Compound; Space group; Case; Theory; Remark; Result
Mo atom inserted into amorphous W64B20N16; -; largest-void insertion with ionic relaxation, mean of the per-site values; DFT (r2SCAN); a learned potential made the glass; "electrons lost by Mo at its resting site (Bader analysis) 0.66 e; Bader volume of Mo at rest 13.2 Å3; magnetic moment of Mo at its equilibrium site 0.0 Bohr magnetons; dNN of Mo at its relaxed site 2.07 Å"
H/Si(110) (1 ML, one H on each top Si); -; "Mo atom (in Cl2HMoO2; bonded to 2 O, H and 2 Cl) of reacted MoO2Cl2 (turned into Cl2HMoO2 (with H from the slab, on Si)), coverage 0.80 × 10¹⁴ cm⁻²"; r2SCAN on r2SCAN+rVV10 geometries; "other products may be lower; less sure, as electrons probably drifted into a level that the hole pulls down"; "QTAIM charge of Mo in the presence of the core hole, including the hole's charge 1.89 e; screening electrons gained by the adsorbate with the core hole (Bader count, which overstates charge transfer) 0.72"
one Mo atom on unsupported monolayer hexagonal BN containing a Stone-Wales defect; -; adatom binding site reached from the lower side; r2SCAN+rVV10; the atom heals the defect; "Bader partial charge of molybdenum 0.52 e; m_Hirshfeld(Mo) 0.00 Bohr magnetons; M_tot 0 Bohr magnetons; shortest Mo-N distance 1.96 Å; shortest Mo-B distance 2.02 Å"
Mo(110) surface with a 1/2 ML (2×1) oxygen overlayer in threefold sites; -; "surface Mo atom (bonded to O and 10 Mo, and to O of the adsorbate; 1.1 Å below the adsorbate-free surface's top heavy atom) beside intact adsorbed H2O, coverage 0.89 × 10¹⁴ cm⁻²"; r2SCAN on r2SCAN+rVV10 geometries; -; "Mo Bader charge (ground state) 0.50 e; QTAIM charge of Mo in the presence of the core hole, including the hole's charge 0.07 e"
InGaZnO4 (amorphous, 6.9 surface OH per nm²); -; "Mo atom (in ClMoO2; bonded to 2 O and Cl, and to O of the surface) of reacted MoO2Cl2 (split into ClMoO2 (on O) and Cl (on Ga)), coverage 0.86 × 10¹⁴ cm⁻²"; r2SCAN on r2SCAN+rVV10 geometries; "one small patch, and a learned potential made the glass; the surface is metastable, as it has a lower form; other products may be lower; less sure, as electrons probably drifted into a level that the hole pulls down"; "QTAIM charge of Mo in the presence of the core hole, including the hole's charge 2.26 e; screening electrons gained by the adsorbate with the core hole (Bader count, which overstates charge transfer) 0.49"
TiAlN2; I41/amd; Mo migration by the interstitial mechanism, an ordered alloy; DFT (r2SCAN); -; "Bader charge on Mo at the saddle point -0.30 e; Mo magnetic moment at the saddle point 0.0 Bohr magnetons; relaxation volume ΔV_rel at the transition state 29.6 Å3; d_min(Mo-N) at the TS 1.96 Å; d_min(Mo-Al) at the TS 2.25 Å; d_min(Mo-Ti) at the TS 2.35 Å"
Mo(110)/a-Al2O3/Mo(110) (+6.2 O/nm²); -; "Mo atom (bonded to 14 Mo at 2.68 to 3.24 Å; 4.4 Å into the electrode from the electrode's outer plane) in a stack"; DFT (r2SCAN); "one small model of the interface; the stack has a lower, rebuilt form"; Mo Bader charge (ground state) 0.02 e
one Mo atom on free-standing pristine monolayer 1H-MoS2, at 4% biaxial tension; -; where it lands; r2SCAN+rVV10; -; "Bader partial charge of molybdenum 0.93 e; shortest Mo-S distance 2.42 Å; d_min(Mo-Mo) 2.84 Å"
Mo adatom on a free-standing 1H-WSe2 monolayer containing a single top-layer Se vacancy; -; adatom binding site reached from the lower side; r2SCAN+rVV10; -; "Bader partial charge of molybdenum 0.57 e; m_Hirshfeld(Mo) 4.54 Bohr magnetons; M_tot 6 Bohr magnetons; shortest Mo-Se distance 2.68 Å"
Mo atom inserted into amorphous Nb2O5; -; total charge +6, sample mean over the set of cells; DFT (r2SCAN); a learned potential made the glass; "Bader atomic charge of Mo at the migration starting point 2.81 e; total magnetic moment in the initial state of migration 0 Bohr magnetons; Mo nearest-neighbor distance before migration 1.69 Å; E_strain of the glass (initial state of migration) 13.53 eV"
bare Ir(111) surface; -; "Mo atom (in MoO2; bonded to 2 O, and to 2 Ir of the surface) of the adsorbed product of the step MoO2Cl* → MoO2* + Cl* (earlier: MoO2Cl2 dissociates at its bond to Cl), coverage 0.98 × 10¹⁴ cm⁻²"; r2SCAN on r2SCAN+rVV10 geometries; the product may have lower forms; "Mo Bader charge (ground state) 1.89 e; QTAIM charge of Mo in the presence of the core hole, including the hole's charge 1.44 e; screening electrons gained by the adsorbate with the core hole (Bader count, which overstates charge transfer) 1.23"
Mo atom inserted into amorphous La2O3; -; q = +1, ensemble mean over amorphous models, lowest-energy site in each; DFT (r2SCAN); "a learned potential made the glass; charge or spin leaves the guest in some cells"; "Bader partial charge of molybdenum 0.94 e; M_tot 3 Bohr magnetons"
OH-terminated m-HfO2(-111) (terminal OH: 2.3 nm⁻², bridging OH: 2.3 nm⁻²); -; "Mo atom (in HMoO3; bonded to 3 O, and to 2 O of the surface) of the adsorbed product of the step O-MoO2Cl* + H2O → O-MoO2(OH)* + HCl (earlier: MoO2Cl2 binds at O-H and loses Cl as HCl), coverage 0.76 × 10¹⁴ cm⁻²"; r2SCAN on r2SCAN+rVV10 geometries; the product may have lower forms; Mo Bader charge (ground state) 2.74 e
interstitial Mo in borosilicate glass at 4 B : 15 Si; -; total charge +1, sample mean over the set of cells; DFT (r2SCAN); the glass is a bond-switching model; "Bader charge of Mo at the migration saddle point 0.92 e; net spin moment at the migration saddle point 5 Bohr magnetons; nearest-neighbor distance of Mo at the transition state of migration 2.33 Å; E_strain(TS) of the amorphous host, migration 0.40 eV"
Mo(110)/m-HfO2(010)/Mo(110) stack with 5.6 extra O atoms per nm²; -; "Mo atom (bonded to 13 Mo at 2.55 to 3.23 Å; 2.2 Å into the electrode from the electrode's outer plane) in a stack"; DFT (r2SCAN); one small model of the interface; Mo Bader charge (ground state) 0.04 e
interstitial Mo atom in porous organosilicate glass (SiCOH) with two methyls per three Si atoms; -; q = +1, ensemble mean over amorphous models, lowest-energy site in each; DFT (r2SCAN); the glass is a bond-switching model; "Bader partial charge of molybdenum 1.49 e; M_tot 3 Bohr magnetons"